First-principles data

Crystal & Case & Theory & Remark & Result \\
\hline
bare Cu(111) & C atom (in C5MoO5; bonded to O and Mo; one of 3 alike) of the adsorbed product of the step Mo(CO)6 → Mo(CO)5* + CO*, coverage 1.14 per nm² & r²SCAN on r²SCAN+rVV10 geometries & the product may have lower forms & C Bader charge (ground state) 0.84 e; Bader charge of C with the core hole (hole charge included) 0.21 e; extra electrons in the adsorbate's Bader volumes with the core hole relative to the ground state (overestimate of charge transfer) 0.89 \\
Mo(110), with half a layer of O in threefold hollows (2×1) & C atom (bonded to H and 2 C) of intact adsorbed acetylacetone (enol), coverage 0.89 per nm² & PBEsol ΔSCF on r²SCAN+rVV10 geometries & not checked against measurements; at best metastable, as a reacted form is lower & core-level C 1s binding-energy shift (relative to C bonded to H and 2 C in gaseous Hacac, after adding the adsorbate-free surface's work function) -0.74 eV \\
silanol-terminated SiO2 (α-cristobalite, (101) face) with 4.9 single ≡Si–OH sites per nm² & surface O atom (bonded to Si, and to Sn of the adsorbate; 0.4 Å below the adsorbate-free surface's top heavy atom) beside the adsorbed product of the step O-Sn(NMe2)3* + H → O-Sn(NMe2)2* + HNMe2 (earlier: Sn(NMe2)4 binds at O-H and loses NMe2 as HNMe2), 0.61 nm⁻² coverage & HSE06 ΔSCF on r²SCAN+rVV10 geometries & its lab check passed, but had no case like this; the product may have lower forms & O 1s binding energy (referenced to the vacuum level of the adsorbate-free surface, calibrated to one measured line) 536.30 eV; oxygen 1s core-electron binding energy shift (ΔCEBE) from the same level in the substrate -1.66 eV \\
O vacancy near the interface of orthorhombic Hf0.5Zr0.5O2(100) on amorphous SiO2 & 0.6 Å into the amorphous SiO2 from interface 1, total charge 0, reaction: among the atoms of the O vacancy + H2, a step that breaks Zr-H, Hf-H and Si-H and forms Zr-H, Hf-H and Si-H & r2SCAN & one path at one site in one model; not checked against measurements & ΔE_rxn 0.00 eV \\
W(110) with adsorbed Si2H6 & - & detailed balance with unit sticking on r²SCAN+rVV10//rev-vdW-DF2 & the same calculation in rev-vdW-DF2 missed its lab check on binding energies; an adsorbate has partly split & common logarithm of the desorption rate coefficient k_des in s⁻¹ at 200 °C -40.7; common logarithm of the desorption rate coefficient k_des in s⁻¹ at 300 °C -30.5; common logarithm of the desorption rate coefficient k_des in s⁻¹ at 400 °C -23.4 \\
an O vacancy holding one H in amorphous Ga-Zn oxide (Ga:Zn = 1:2) & mean over sites & HISS + transition-state theory with r²SCAN prefactors & a learned potential made the glass; not checked against measurements & log₁₀ Γ (Γ in s⁻¹), minimum-barrier H hop between metal sites, charge +1, T = 100 °C -13.2; log₁₀ Γ (Γ in s⁻¹), minimum-barrier H hop between metal sites, charge +1, T = 250 °C -5.5; log₁₀ Γ (Γ in s⁻¹), minimum-barrier H hop between metal sites, charge +1, T = 400 °C -1.3 \\
bare (111) face of Pt & one impact of a neutral 14.3 eV Xe atom, incident axis tilted 45° from the surface normal, two top-layer Pt atoms 1.63 and 1.95 Å off axis, slab T = 0 K, depth from the top host atom (+ below, − above) & r²SCAN molecular dynamics & one trajectory, not a mean & E_k(slab) after 1.3 fs 0.00 eV; E_k(slab) after 16.5 fs 0.00 eV; E_k(slab) after 30.6 fs 0.00 eV; E_k(slab) after 44.7 fs 0.00 eV; E_k(slab) after 59 fs 0.00 eV; E_k(slab) after 73.5 fs 0.04 eV \\
intermediate in the gas-phase ligand-exchange reaction AlF3 + AlH3 → AlHF2 + AlH2F & spin multiplicity 1, containing both the breaking and the forming bonds & r²SCAN-D4//ωB97X-D3(BJ) & not checked against measurements & ΔH_298 with respect to the isolated reactants -171.4 kJ/mol \\
isolated neutral Ta–W atom pair & pair potential normalized to the Coulomb repulsion of the bare nuclei, lowest electronic state obtained & scalar-relativistic r²SCAN & not checked against measurements; lacks spin-orbit coupling, which matters here & screening function φ(1.8 Å) -2.53e-05; screening function φ(2 Å) -8.91e-05 \\
Al-substituted rutile TiO2 (16-f.u. supercell, 2 Al_Ti, 1 oxygen vacancy) & lowest arrangement found, (110) film at -1% biaxial strain, space group Fmm2, the ideal rutile cell's axes a ≤ b, single domain at 0 K and fixed strain & LDA & the same calculation in r2SCAN+rVV10 missed its lab check; the rutile cell can't hold a distortion that may lower it; functionals disagree on how polar it is; for one orientation of the dopants; the cell is polar, so this may be a frozen ferroelectric's response; undoped rutile TiO2 comes out much too soft & lowest principal value of the static dielectric constant κ 42.9; middle principal value of the diagonalised static permittivity tensor 132; maximum static dielectric eigenvalue ε_max 208 \\
bare (-111)-oriented monoclinic HfO2 surface & ordered monolayer of the sulfonic acid C10H5F17O3S (R-SO3H → RSO3* + H*, R = 1H,1H,2H,2H-perfluorodecyl, H* on a surface anion), molecules packed at 3.44 per nm², 3 to a cell & BEEF-vdW on rev-vdW-DF2 geometries & this kind of calculation missed its lab check; such changes were mostly too negative & work function shift ΔΦ on coating (vacuum-level step, excluding band bending) 0.56 eV \\
the gas-phase dissociative electron attachment e⁻ + Ta(NtBu)(NEt2) → Ta(NEt2) + NtBu⁻ & - & ωB97M-V//ωB97X-D3(BJ) & not checked against measurements & thermochemical reaction threshold ΔE(0 K) 5.55 eV \\